SevenNet-l3i5 (machine-learned potential) gives the indium aluminum nitride In3AlN4 in Cm a formation energy of -0.29 eV per atom.